Calculated properties

compound & symmetry & method & remark & result \\
\hline
orthorhombic Sn$_2$OCN$_2$ & Pccn & DFT (r2SCAN) & - & high-frequency dielectric constant ε$_∞$ 5.66; ionic dielectric constant 29.1; index of refraction (n) 2.38; linear birefringence 0.272; reflectivity below the band gap 0.167; optical polarizability 14.9 Å³ per formula unit \\
hexagonal ReK$_2$H$_9$ & P-62m & hybrid DFT (HSE06) & - & high-frequency dielectric constant ε$_∞$ 2.67; index of refraction (n) 1.63; linear birefringence 0.003; reflectivity below the band gap 0.058; optical polarizability 12.3 Å³ per formula unit \\
orthorhombic ZnSr$_2$O$_3$ & Pnma & DFT (r2SCAN) & - & high-frequency dielectric constant ε$_∞$ 3.78; ionic dielectric constant 9.44; index of refraction (n) 1.94; linear birefringence 0.041; reflectivity below the band gap 0.103; optical polarizability 10.1 Å³ per formula unit \\
triclinic Rh$_2$NiF$_{12}$ & P-1 & r2SCAN+U+rVV10 and HSE06 & - & high-frequency dielectric constant ε$_∞$ 3.22; ionic dielectric constant 1.72; index of refraction (n) 1.79; linear birefringence 0.034; reflectivity below the band gap 0.081; optical polarizability 18.4 Å³ per formula unit \\
tetragonal MoSnScO$_6$ & P4$_2$nm & PBEsol+U & - & high-frequency dielectric constant ε$_∞$ 5.79; ionic dielectric constant 27.3; index of refraction (n) 2.41; linear birefringence 0.124; reflectivity below the band gap 0.170; optical polarizability 15.5 Å³ per formula unit \\
tetragonal Be$_2$TeSe & I-42d & hybrid DFT (HSE06) & - & high-frequency dielectric constant ε$_∞$ 6.22; index of refraction (n) 2.49; linear birefringence 0.004; reflectivity below the band gap 0.183; optical polarizability 12.0 Å³ per formula unit \\
rhombohedral GaZnPS & R3m & hybrid DFT (HSE06) & - & high-frequency dielectric constant ε$_∞$ 6.86; index of refraction (n) 2.62; linear birefringence 0.059; reflectivity below the band gap 0.200; optical polarizability 12.6 Å³ per formula unit \\
hexagonal InLuO$_3$ & P6$_3$cm & hybrid DFT (HSE06) & - & high-frequency dielectric constant ε$_∞$ 3.86; index of refraction (n) 1.97; linear birefringence 0.037; reflectivity below the band gap 0.106; optical polarizability 7.89 Å³ per formula unit \\
trigonal RhAgBaF$_6$ & P312 & DFT (r2SCAN) & has imaginary modes & high-frequency dielectric constant ε$_∞$ 2.54; index of refraction (n) 1.59; linear birefringence 0.072; reflectivity below the band gap 0.052; optical polarizability 12.7 Å³ per formula unit; maximum polar LO phonon wavenumber 549 cm^-1 \\
ThTi2O6 & C2/c & hybrid DFT (HSE06) & - & high-frequency dielectric constant ε$_∞$ 4.81; index of refraction (n) 2.19; linear birefringence 0.191; reflectivity below the band gap 0.140; optical polarizability 14.6 Å³ per formula unit \\
rhombohedral PbK$_4$F$_6$ & R-3c & hybrid DFT (HSE06) & - & high-frequency dielectric constant ε$_∞$ 2.13; index of refraction (n) 1.46; linear birefringence 0.021; reflectivity below the band gap 0.035; optical polarizability 13.9 Å³ per formula unit \\
MnWO3F2 & Cmcm & hybrid DFT (HSE06) & - & high-frequency dielectric constant ε$_∞$ 3.32; index of refraction (n) 1.82; linear birefringence 0.186; reflectivity below the band gap 0.085; optical polarizability 9.69 Å³ per formula unit \\